Computed values

Compound	Space group	Method	Formation energy [eV atom⁻¹]
triclinic Co4HfSi2Zr	P-1	r2SCAN	-0.55